* InPb2TlF8 (P2/m, no. 10): HSE06 theoretical band gap E_g 4.3 eV
* GaRu2B2 (I4/mmm, no. 139): r2SCAN N_4d(E_F) of Ru in states/(eV·Ru atom) 0.74, N_4s(E_F) of Ga in states/(eV·Ga atom) 0.011, N_4p(E_F) of Ga in states/(eV·Ga atom) 0.10, N_2p(E_F) of B in states/(eV·B atom) 0.11
* ZnIr (P-6m2, no. 187): r2SCAN reflectance at 450 nm 56 %, reflectance at 550 nm 60 %, reflectance at 633 nm 52 %, reflectance at 650 nm 50 %
* Co4MnVSi2 (R-3m, no. 166): r2SCAN ħω_p 2.34 eV, root-mean-square Fermi velocity 2.31 ×10⁵ m/s, electrical resistivity times electron MFP 22.3 ×10⁻¹⁶ Ω m², lowest free-carrier plasma energy 2.13 eV, ω_p,max 2.44 eV, ρλ along the most favorable axis 20.6 ×10⁻¹⁶ Ω m²
* K2CrNp2Se6 (C2/m): r2SCAN+rVV10 E_form -1.5 eV/atom
* Sc3RuRh2Al3 (P-62m): r2SCAN g(E_F) 0.74 per eV per atom
* Pt3RuLa2As4 (P-4m2, no. 115): r2SCAN worst-axis ρ_0λ 48.4 ×10⁻¹⁶ Ω m²
* AcCdPO (P4/nmm): r2SCAN with spin–orbit coupling valence-band spin-splitting energy 0.00 meV, valence-band spin-splitting constant 0.00 eV Å, conduction-band spin splitting Δ_c 0.00 meV, k-linear conduction-band spin-splitting coefficient 0.00 eV Å
* K2CaHgCl6 (R3): r2SCAN+rVV10 E(VB) − E(VB−1) 0.06 eV
* SrZnF4 (P21/c): r2SCAN Pugh's ductility index (B/G) 3.15, longitudinal speed of sound 4.90 km/s, S-wave velocity V_S 2.31 km/s, mean sound speed 2.60 km/s, T_D 323 K, lower limit of lattice thermal conductivity 0.92 W/mK
* NiF3 (C2/m): r2SCAN+U+rVV10 average QTAIM atomic volume of Ni 7.2 Å³, average QTAIM atomic volume of F 13.0 Å³
* BaHfB2O6 (R-3c, no. 167): GW (G₀W₀@r2SCAN) theoretical minimum direct energy gap 7.75 eV, QP weight at the VBM 0.79, QP renormalization factor Z_CBM 0.85, theoretical band gap including spin-orbit coupling 7.73 eV, theoretical lowest direct energy gap with spin–orbit effects 7.73 eV
* Ga5Ir2La (Immm, no. 71): r2SCAN average volume per atom 18 Å^3/atom
* MnMgF5 (P21/c, no. 14): r2SCAN+U electron effective mass 15.00 m_0
* La6SiTe5 (C2/m, no. 12): r2SCAN+rVV10 occupied Te 5s band center relative to the Fermi level -12.07 eV, Te 5p orbital occupancy per atom 4.4, occupied Te 5p band center relative to the Fermi level -3.80 eV
* In4I3Br (P2/c): r2SCAN+rVV10 average volume per atom 36 Å^3/atom
* C6H7BrO3 (P212121, no. 19): r2SCAN+rVV10 Br 4p orbital occupancy per atom 5.0, VBM-referenced center of mass of the occupied Br 4p partial DOS -1.88 eV
* PtRuYSi2 (I-4m2, no. 119): r2SCAN interband ε_2 at 3 eV 9.8, interband ε_2 at 5 eV 8.1
* BiSnTi4N2 (P-6m2, no. 187): r2SCAN K_0 140 GPa
* Ni9Mn2Cr (P4/mmm, no. 123): r2SCAN ε′(633 nm) 10, imaginary part of the dielectric function at 633 nm 30
* Pd2DyGe (Pnma, no. 62): r2SCAN N_5d(E_F) of Dy in states/(eV·Dy atom) 0.41, N_4d(E_F) of Pd in states/(eV·Pd atom) 0.15, N_4s(E_F) of Ge in states/(eV·Ge atom) 0.016, N_4p(E_F) of Ge in states/(eV·Ge atom) 0.34
* Sc4TeSe2 (Cmcm, no. 63): r2SCAN unscreened Drude plasma energy 2.22 eV, unscreened plasma energy (minimum over polarisation directions) 2.03 eV, lowest plasmon energy ħω_pl 17.18 eV, LSPR quality factor −ε′/ε″ (λ = 633 nm) 0.30, solar energy absorption of an opaque layer 46 %, luminous transmittance T_lum for a 10 nm thin film 40 %
* C16H11CdIN2O (P-1, no. 2): r2SCAN+rVV10 shifted to the HSE06 gap theoretical blueshift of the absorption onset from the bandgap 0.02 eV, photon energy at which the direct absorption coefficient reaches 10 μm⁻¹ 2.46 eV, direct contribution to the absorption coefficient at 589 nm 0.00 per μm, maximum theoretical PV efficiency for a 0.5-micrometer-thick absorber (direct absorption only) 11.8 %
* YCeAs2 (R-3m, no. 166): HSE06 theoretical band gap E_g 0.0 eV